* InGa3Al4N2P6 (Cm): r2SCAN meta-GGA mean distance from In to its nearest neighbour 2.164 Å, mean distance from Ga to its nearest neighbour 2.125 Å